Computed values

rhombohedral calcium scandium hafnium sulfide (CaSc$_2$HfS$_6$) (R3) / r2SCAN / E$_{coh}$ (SOC) 5.45 eV atom⁻¹
orthorhombic CmCr$_2$B$_6$ (Immm) / r2SCAN / electric field gradient V$_{zz}$ at Cr 5.12 ×10²¹ V/m² / η of the EFG at Cr 0.40 / Cr quadrupolar coupling constant C$_Q$ (absolute value) 18.6 MHz / highest ν$_{NQR}$(Cr) 9.53 MHz
triclinic AgAlBrCl$_3$ (P1) / HSE06 / theoretical smallest direct gap 5.03 eV / theoretical E$_{gap}$ with SO coupling 4.83 eV
SrSiN2 (Pna21) / r2SCAN shifted to the HSE06 gap / refractive index n$_a$ at 589 nm 2.17 / refractive index for 589 nm light polarised parallel to the b-axis 2.15 / refractive index n$_c$ at 589 nm 2.14
tetragonal SrCa$_2$AsN (P4/mmm) / r2SCAN / pressure derivative of the band gap -8.7 meV/GPa / theoretical band-gap deformation potential dE_g/d ln V 0.53 eV / theoretical direct band gap deformation potential ∂E$_g$,dir/∂ln V 0.53 eV / incompressibility K 60.9 GPa
triclinic SmB₆O₈[B(OH)₃](OH)₅ (P1̄) / r2SCAN+rVV10 / electron effective mass along an axis tilted 9 degrees from [1$\bar{1}$0] 3.5 mₑ / electron effective mass along an axis tilted 30 degrees from [110] 5.1 mₑ / electron effective mass along an axis tilted 14 degrees from [11$\bar{1}$] 8.1 mₑ
hexagonal K-Li-Bi compound K$_5$LiBi$_2$ (P6$_3$/mmc) / r2SCAN+rVV10 / atomic volume 41.9 Å^3/atom
monoclinic sodium yttrium osmium oxide (Na$_2$YOsO$_6$) (P2$_1$/c) / r2SCAN / DOS at E$_F$ with SOC 0.30 per eV per atom / E$_{coh}$ (SOC) 5.17 eV atom⁻¹
triclinic lithium platinum oxide (Li$_5$PtO$_4$) (P$\bar{1}$) / HSE06 / theoretical smallest direct gap 1.51 eV
orthorhombic calcium lanthanum oxide (CaLa$_2$O$_4$) (Pnma) / HSE06 / theoretical bandgap energy 4.52 eV
rhombohedral silver scandium titanium telluride (Ag$_3$Sc$_3$TiTe$_8$) (R$\bar{3}$m) / r2SCAN+rVV10 / spectral reflectance R(λ) at 450 nm 37 % / spectral reflectance R(λ) at 550 nm 34 % / spectral reflectance R(λ) at 633 nm 34 % / spectral reflectance R(λ) at 650 nm 34 %
perovskite TlCrO$_3$ / HSE06 / theoretical bandgap energy 1.40 eV
cubic Cs$_2$PbGeBr$_6$ (Fm$\bar{3}$m) / r2SCAN+rVV10 / barycentre of the filled part of the Ge 4s band referenced to the valence band edge E$_v$ -7.14 eV / Ge 4p orbital occupancy per atom 1.7 / Br 4p orbital occupancy per atom 5.5 / barycentre of the filled part of the Br 4p band referenced to the valence band edge E$_v$ -3.09 eV
YZrSbO6 (P-31c) / r2SCAN / pressure derivative of the band gap 33.5 meV/GPa / theoretical band-gap deformation potential dE_g/d ln V -4.85 eV / theoretical direct band gap deformation potential ∂E$_g$,dir/∂ln V -4.85 eV / incompressibility K 145 GPa
tetragonal Zr-Ti-Au compound Zr$_3$TiAu$_4$ (P4mm) / r2SCAN / Zr 4d orbital occupancy per atom 3.1 / mean energy of the filled zirconium 4d states measured from the Fermi level -1.97 eV / Ti 3d orbital occupancy per atom 2.8 / mean energy of the filled titanium 3d states measured from the Fermi level -1.34 eV / Au 5d orbital occupancy per atom 9.6 / mean energy of the filled gold 5d states measured from the Fermi level -5.13 eV
triclinic C$_7$H$_9$NO$_2$S (P1) / r2SCAN+rVV10 / hole effective mass at 19° from the c axis 3.5 mₑ / effective mass of holes at 22° to the bc-plane normal 7.0 mₑ / effective mass of holes at 8° to the ac-plane normal 31 mₑ